Simulation summary

formula	case	theory	remark	mean electrostatic potential at layer 2's atoms minus layer 1's (from the bottom) [mV]	mean electrostatic potential at layer 3's atoms minus layer 2's (from the bottom) [mV]	mean electrostatic potential at layer 4's atoms minus layer 3's (from the bottom) [mV]	mean electrostatic potential at layer 5's atoms minus layer 4's (from the bottom) [mV]
a 5-layer stack of InSe in AbbA CaaC AbbA BccB CaaC stacking	sites lettered from the bottom, anions in capitals	LDA	not checked against measurements	39.3	-11.5	-13.8	-33.8